First-principles data

compound & space group & case & method & result \\
\hline
CrI$_3$ (chromium triiodide) & - & 2D sheet & MACE-MPA-0 (machine-learned potential) & lowest zone-centre optic mode frequency (negative when imaginary) 50.40 cm⁻¹ \\
GaTaSe$_4$ & Cmmm & - & PET-OMat-S (machine-learned potential) & lowest zone-centre optic mode frequency (negative when imaginary) -90.56 cm⁻¹ \\
BCT-zinc oxide & - & - & PET-MAD-S 1.6 (machine-learned potential) & lowest zone-centre optic mode frequency (negative when imaginary) 50.97 cm⁻¹ \\
KNbO$_3$ (potassium niobate) & Amm2 & - & optB88-vdW & lowest zone-centre optic mode frequency (negative when imaginary) -68.52 cm⁻¹ \\
α-quartz silica & - & -3% equibiaxial strain in (0001) & PET-MAD-S 1.6 (machine-learned potential) & lowest zone-centre optic mode frequency (negative when imaginary) 137.2 cm⁻¹ \\
MgZn$_4$S$_5$ & R3m & -1.5% equibiaxial strain in (0001) & PBE & lowest zone-centre optic mode frequency (negative when imaginary) 42.95 cm⁻¹; orientationally averaged electronic relative permittivity ε$_r$,∞ 5.510; mean long-wavelength refractive index 2.347; signed birefringence (n$_ε$ − n$_ω$) 0.004 \\
hexagonal La2O3 & P-3m1 & -1.5% uniaxial strain along [1-100] & MACE-MPA-0 (machine-learned potential) & lowest zone-centre optic mode frequency (negative when imaginary) 90.08 cm⁻¹ \\
SnGe$_2$SiO$_8$ & C2/m & - & LDA & lowest zone-centre optic mode frequency (negative when imaginary) 158.1 cm⁻¹ \\
pyrite-type platinum diarsenide & - & - & WC & lowest zone-centre optic mode frequency (negative when imaginary) 101.7 cm⁻¹ \\
PbSi5C6 & P3m1 & - & GFN1-xTB (tight binding) & lowest zone-centre optic mode frequency (negative when imaginary) 72.33 cm⁻¹ \\
CaTiO$_2$F$_2$ & R3m & - & SevenNet-0 (machine-learned potential) & lowest zone-centre optic mode frequency (negative when imaginary) 104.0 cm⁻¹ \\
CdZnCl$_4$ & - & 2D sheet, in-plane ε$_{xx}$ = ε$_{yy}$ = +1.2% & PBE & lowest zone-centre optic mode frequency (negative when imaginary) 58.65 cm⁻¹ \\
InGaAs$_2$ & P3m1 & ε$_{biax}$ = -1.5% in the (0001) plane, all other strains zero & PBE & lowest zone-centre optic mode frequency (negative when imaginary) 42.22 cm⁻¹ \\
diamond cubic tin & - & under uniaxial strain of -0.8% in the [001] direction & GFN1-xTB (tight binding) & lowest zone-centre optic mode frequency (negative when imaginary) 213.6 cm⁻¹ \\
Mg$_2$Cd$_2$TeSe$_3$ & R3m & - & PBEsol & lowest zone-centre optic mode frequency (negative when imaginary) 26.52 cm⁻¹ \\
Hf$_2$SSe$_3$ & P3m1 & -1% equibiaxial strain in (0001) & MACE-MPA-0+D3(BJ) (machine-learned potential) & lowest zone-centre optic mode frequency (negative when imaginary) 24.06 cm⁻¹ \\
CaHfCd2Sn4 & P4/mmm & - & PET-OMAD-S (machine-learned potential) & lowest zone-centre optic mode frequency (negative when imaginary) 66.35 cm⁻¹ \\
Zr3RuN4 & P-6m2 & - & PET-OMAD-S (machine-learned potential) & lowest zone-centre optic mode frequency (negative when imaginary) -285.5 cm⁻¹ \\
CrF$_2$ (chromium(II) fluoride) & P2$_1$/c & - & CHGNet 0.3.0+D3(BJ) (machine-learned potential) & lowest zone-centre optic mode frequency (negative when imaginary) 82.73 cm⁻¹ \\
SnSe & - & sheet & PBE & lowest zone-centre optic mode frequency (negative when imaginary) 50.75 cm⁻¹ \\
HP3-silicon disulfide & - & +0.75% equibiaxial strain in (001) & PBE+D3(BJ) & lowest zone-centre optic mode frequency (negative when imaginary) 131.6 cm⁻¹ \\
NaLiAl$_2$O$_4$ & C2/m & sheared by +3.6% between the [001] and [010] axes & SevenNet-l3i5+D3(BJ) (machine-learned potential) & lowest zone-centre optic mode frequency (negative when imaginary) 203.5 cm⁻¹ \\
Cu$_2$GaAlO$_4$ & P2/m & - & PBEsol & lowest zone-centre optic mode frequency (negative when imaginary) 82.97 cm⁻¹; orientationally averaged electronic relative permittivity ε$_r$,∞ 5.773; mean long-wavelength refractive index 2.403 \\
B2 AlNi & Pm$\bar{3}$m & ε$_{biax}$ = +4.5% in the (111) plane, all other strains zero & PET-MAD-S 1.6 (machine-learned potential) & lowest zone-centre optic mode frequency (negative when imaginary) 238.2 cm⁻¹ \\